When YbF3 [Pnma, orthorhombic] (T = 600 K) is calculated with DFT-r2SCAN, the third-order force as a percentage of the second-order force for classical thermal displacements is 23, the percentage contribution of four-phonon processes to the scattering of heat-carrying phonons is 9 and the tunnelling contribution as a percentage of thermal conductivity is 25.